According to PBE, the C49 Si2Zr(001) surface (9.1 Å thick film) (remark: doubtful: it includes the strain energy of another functional's geometry) has a surface energy σ of 1.49 J/m^2.

At the PBEsol level, the InS2Se2Ta(001) surface (space group P21/c, #14) (9.5 Å thick film) shows a surface energy σ of 0.13 J/m^2.

At the r2SCAN+rVV10 level, the IrMo(10-10) surface (space group R-3m, #166) (6.3 Å thick film) (remark: doubtful: it includes the strain energy of another functional's geometry) shows a surface energy σ of 3.30 J/m^2.

At the PBE+D3 level, the zinc-blende CdO(110) surface (10.9 Å thick film) (remark: doubtful: it includes the strain energy of another functional's geometry) shows a surface energy σ of 0.95 J/m^2. When CdO (Fm-3m) is measured, the mean surface energy is 0.5 J/m² (rough surface enthalpy from heat of dissolution of powder, heat of solution calorimetry).

According to SevenNet-l3i5 (machine-learned potential), the OsSe2(010) surface (space group Pnnm, #58) (6.0 Å thick film) has a surface energy σ of 0.83 J/m^2.

According to r2SCAN, the (010) surface of MgAl2 (space group Cmmm) (6.3 Å film) (remark: doubtful: it includes the strain energy of another functional's geometry) has a surface energy σ of 0.91 J/m^2.

According to r2SCAN, the CN3Nb2V2(010) surface (space group Cm, #8) (6.1 Å thick film) (remark: doubtful: it includes the strain energy of another functional's geometry) has a surface energy σ of 2.47 J/m^2.

At the PET-OMAD-S (machine-learned potential) level, the wolframite InO4Ta(001) surface (10.3 Å thick film) shows a surface energy σ of 1.44 J/m^2.

At the rev-vdW-DF2 level, the (11-20) surface of AlB2-type TaB2 (space group P6/mmm) (6.2 Å film) (remark: doubtful: it includes the strain energy of another functional's geometry) shows a surface energy σ of 2.71 J/m^2.

At the PBE+D4 level, the (11-20) surface of GaAlAsBi (space group R3m) (10.5 Å film) (remark: doubtful: it includes the strain energy of another functional's geometry) shows a surface energy σ of 0.57 J/m^2.

According to MACE-MPA-0 (machine-learned potential), the Cd2MgO6Zn3(10-10) surface (space group P31m, #157) (10.2 Å thick film) has a surface energy σ of 0.70 J/m^2.

According to PBEsol, the (11-20) surface of CdGePAs (space group R3m) (4.1 Å film) has a surface energy σ of 0.40 J/m^2.